Simulation summary

AlH3(N(CH3)3) adsorbed on Al/Ni-terminated NiAl(110) precovered with 22.4 Ni per nm², surface cell area 0.94 nm² / rev-vdW-DF2 (remark: a bond is so stretched that an adsorbate may be little more than its pieces; an adsorbed state may be short-lived; it may split as it lands) / smallest bond length between Al of the adsorbate and Ni of the surface 2.28 Å / smallest bond length between H of the adsorbate and Ni of the surface 1.60 Å / r(Al–N) within the adsorbate 2.04 Å / r(C–N) within the adsorbate 1.49 Å / r_max(Al–H), adsorbate-internal bonds 1.79 Å
AlHCl2 on Ni(111) / rev-vdW-DF2 (remark: some starts fell apart, so it may be short-lived) / smallest bond length between Al of the adsorbate and Ni of the surface 2.38 Å / smallest bond length between Cl of the adsorbate and Ni of the surface 2.33 Å / r(Al–Cl) within the adsorbate 2.28 Å / r(Al–H) within the adsorbate 1.58 Å